First-principles data

A Se_As center in In2PAs (P4/mmm, no. 123) (site fraction 1/8) was studied in HSE06, where its energy of substitution equals -1.30 eV.
A P_N center in Ca4Pd2N (I4/mmm, no. 139) (site fraction 1/5) was studied in r2SCAN, where its energy of substitution equals 1.14 eV.
A Sb_Sn center in Mg2Sn2GeO8 (C2/m, no. 12) (site fraction 1/4) was studied in PBEsol (remark: doubtful: two programs disagree under PBEsol), where its energy of substitution equals 1.79 eV.
Within r2SCAN+SOC, an Ir_Nb center in Cr3Si-type Nb3Al (site fraction 1/24) (remark: doubtful: it includes the strain energy of another functional's geometry) is found to have an energy of substitution of -1.59 eV.